Computed values

BaLaMn2Sb4 (space group No. 107) by SevenNet-0 (machine-learned potential) → minimum optical phonon frequency ω_min at the Γ point (imaginary modes negative) -36.59 cm⁻¹
YFe2Al3 (space group No. 191) by DFT-PBE → largest local magnetic moment (spin contribution) 1.600 μB
NiO, 2D sheet by DFT-PBE → total magnetic moment per atom 0.45 μB/atom
ordered In0.5Ga0.5As0.5Sb0.5 (space group No. 160), [11-20] axis strained uniaxially by -0.75% by PBE+D3(BJ) → theoretical band gap 0.00 eV
MnTi2C2 (space group No. 127) by DFT-PBE → volume 9.5 Å3/atom
WSi3O8 (space group No. 25) by DFT-PBEsol → electronic density of states near the Fermi level (within about 0.4 eV) 0.224 states/eV per atom
ZnBi2SnO6 (space group No. 146) by DFT-r2SCAN → electron effective mass m* 0.98 m_0
ordered Ge0.5Si2.5N4 (space group No. 6), biaxially strained by -2% in the (001) plane by DFT-PBEsol → energy relative to the unstrained structure 12.21 meV atom⁻¹, direction-averaged in-plane stress σip (positive for tension) -9.168 GPa